Ge, N-vacancy complex (N_Ge–v_Ge), experimental lattice parameters, q = 0, S = 1/2, approximately Cs symmetry by DD-PBE0 on HSE06 geometries (remark: probably depends on the cell's size; sensitive to the k-mesh) → net spin on all the Ge atoms 1.00 electrons, net spin on all the N atoms 0.00 electrons